Computed values

| Formula | Space group | Case | experiment | Theory | Result |
|---|---|---|---|---|---|
| Cu3Zn2Ga | P3m1 | - | - | r2SCAN meta-GGA | density ρ 8.49 g/cm³; formation energy ΔEcp relative to the most competing phases 14 meV atom⁻¹; E_coh 3.02 eV/atom; DOS at the Fermi level 0.11 per eV per atom |
| WC-type MoN | P6̄m2 | - | MoN (phase not stated): formation enthalpy = -70 kJ/mol | r2SCAN meta-GGA | enthalpy of formation -0.41 eV/atom |
| Cs₂S₂O₆ | P6₃mc | - | Cs2S2O6 (hexagonal): bulk modulus = 14.97 GPa (293 K, adiabatic, Hill average of single-crystal constants, optical) | r²SCAN+rVV10 | bulk modulus B 19 GPa |
| CuPdTe₂(011̄1) surface | P3̄m1 | - | - | GGA-PBEsol | workfunction 4.85 eV |
| ZnAl3ZrN5 | P21 | - | - | DD-RSH-CAM with spin-orbit coupling | offset of the lowest direct gap above the band gap calculated with DD-RSH-CAM 0.33 eV |
| TlIn(PO₄)F | Pna2₁ | temperature: 600, phases: crystal | - | r2SCAN meta-GGA | crystal volume V at T = 600 K from ab initio MD 15.75 Å3/atom |
| Pd2Zn | I4/mmm | - | - | DFT-LDA | enthalpy of formation -0.46 eV/atom |
| W₂Si₃P₆Se | P3m1 | temperature: 300 | - | r²SCAN+rVV10 | average LTC at 300 K excluding isotope scattering, from r2SCAN Boltzmann transport calculations 55.81 W/(m K); relative weight of four-phonon processes in the scattering of heat-conducting phonons at 300 K (r2SCAN Boltzmann transport) 4.0 %; phonon mean free path at 50% cumulative lattice thermal conductivity at 300 K (BTE, r2SCAN) 174.3 nm |
| Ti3N | R-3c | - | - | r2SCAN meta-GGA | current spin polarization P (majority minus minority) 0.00 %; smallest principal plasma frequency 2.40 eV; free-carrier plasma frequency along the direction where it is highest 3.35 eV; bulk resistivity times mean free path, ρ0λ 15.5 10⁻¹⁶ Ω m²; ρ0λ along the optimal transport axis 11.0 10⁻¹⁶ Ω m²; resistivity–mean free path product along the least favorable axis 19.5 10⁻¹⁶ Ω m² |
| LiBeSb(331) surface | F4̄3m | - | - | r²SCAN+rVV10 | surface energy σ 0.95 J m⁻² |
| ThBi₂ | P4/nmm | - | - | r²SCAN+rVV10 | enthalpy of formation -0.69 eV/atom |
| NbB₂ | I4₁/amd | - | - | DFT-LDA | average volume per atom 8.9 Å3/atom |